Simulation summary

According to DFT-PBE, CsGaF4 (I-4m2) (remark: without LO-TO splitting) has a highest optical phonon frequency at Γ of 589 cm⁻¹.
According to r2SCAN+D3(BJ), CdSbS2Br (C2/m) has a computed electronic band gap of 1.8 eV.
According to DFT-PBE, YHfRu2 (P4/mmm) (-1.2% biaxial strain in the (001) plane) has a volume of 18 Å³/atom.
At the MACE-MPA-0 (machine-learned potential) level, ZrHfO4 (P4/mmm) (at 15 GPa) shows a volume of 11 Å³/atom.
According to DFT-PBEsol, Pd3Co3Si2Ge (Pm) (+6.75% shear strain between [001] and [010]) has an avg. NN distance rNN of 2.298 Å, a minimum first-shell coordination distance d_min of Si of 2.196 Å and a maximum distance from Si to its first-shell neighbors of 2.842 Å.
According to PET-MAD-S 1.6 (machine-learned potential), a nanosheet of PbHgSe2 (+0.75% biaxial strain in its plane) (remark: without LO-TO splitting) has a highest optical phonon frequency at Γ of 172 cm⁻¹.
According to DFT-PBEsol, In3Ag3P2 (Pmmm) (on the lattice of Na3Ag3P2) has an avg. NN distance rNN of 2.591 Å and a mean first-shell distance at the In site of 2.720 Å.
At the MACE-MPA-0 (machine-learned potential) level, Nb3ZrO8 (I-42m) (+0.75% biaxial strain in the (110) plane) (remark: doubtful: the cells may differ in a second way, such as a distortion that only some of them made, so their differences needn't come from the stated change) shows an E(ε) − E(0) of -3.644 meV per atom and a mean biaxial stress (tension positive) of -2.636 GPa.
According to DFT-PBEsol, BaTi2SnO6 (P4/mmm) (on the lattice of SrTi2SnO6) (remark: doubtful) has a directionally averaged hole effective mass (harmonic mean) of 0.789 m₀.
At the PET-OMat-S+D3(BJ) (machine-learned potential) level, CdZnNb2S7 (C2) (-0.75% biaxial strain in the (001) plane) shows a volume of 23 Å³/atom.
At the DFT-PBE level, RuRe4 (I4/mmm) (at 3 GPa) shows a volume of 15 Å³/atom.
At the MACE-MPA-0 (machine-learned potential) level, Fe3Ni6GeSi2 (P-3m1) shows a volume of 12 Å³/atom.
At the DFT-PBEsol level, TiMoC (P3m1) shows an average DOS within approximately ±0.2 eV of the Fermi level of 0.633 states/eV per atom, a mean carrier speed at the Fermi energy of 2.080 10⁵ m/s, a Drude plasma energy ħω_p averaged over directions of 2.300 eV, a Drude plasma frequency for light polarized in the basal plane of 2.278 eV, a ħω_p,c of 2.343 eV and a direction-averaged ρλ of 19.02 10⁻¹⁶ Ω m².
At the DFT (LDA) level, Cd5ZnS3Se3 (P3m1) (+1% biaxial strain in the (0001) plane) shows an E(ε) − E(0) of 1.302 meV per atom and a mean biaxial stress (tension positive) of 0.950 GPa.
At the GLLB-SC level, GaAlN2 (P3m1) (-2% biaxial strain in the (0001) plane) shows an average electron effective mass of 0.27 m₀.
According to DFT (LDA), BiCoS3 (P4mm) has an average DOS within approximately ±0.2 eV of the Fermi level of 0.720 states/eV per atom.
According to SCAN, LaLuNi2O6 (Imm2) (spins alternating (110) planes) has a magnetization M of 0.0 μB/atom.
At the HSE06@PBE level, K2Ag2SeTe (P4mm) shows a computed min. direct gap of 1.444 eV.
According to DFT-PBE, LaZnSbS (P4/nmm) (-3% biaxial strain in the (100) plane) has a volume of 25 Å³/atom.
According to DFT (LDA), W3Nb2 (Fmmm) (on the lattice of W3Mo2) has a computed electronic band gap of 0.0 eV.
According to MACE-MPA-0 (machine-learned potential), MgHgSeTe (P3m1) has a Hill shear modulus of 14.74 GPa, a modulus of elasticity (Hill average) of 39.12 GPa, an elastic stiffness coefficient c11 of 59.11 GPa, an elastic stiffness coefficient c12 of 33.07 GPa, an elastic stiffness coefficient c13 of 22.13 GPa and an elastic stiffness coefficient c33 of 65.51 GPa.
At the DFT-PBE level, MgCdZn2O4 (Amm2) (-0.75% uniaxial strain along [010]) shows a computed min. direct gap of 0.747 eV.
According to DFT-PBEsol, L21 VMn2Si has a magnetization M of 0.2 μB/atom.
At the DFT-PBE level, Fe4Co3Ni (P4/mmm) (+3.38% shear strain between [100] and [001]) shows an average DOS within approximately ±0.2 eV of the Fermi level of 0.965 states/eV per atom, a DOS spin polarization near EF of -70.18 % and a largest single-site spin moment (m_max) of 2.752 μ_B.